Simulation summary

r2SCAN predicts that the neutral oxygen vacancy in monoclinic Na2HfMoO6 [P21/c, monoclinic] (O-rich) has a formation energy of 3.8 eV.

r2SCAN predicts that monoclinic MgWO4 [C2/m, monoclinic] has a formation energy of -2.6 eV/atom. Experimentally, MgWO4 (P2/c) has a formation enthalpy of -1516 kJ/mol (298 K).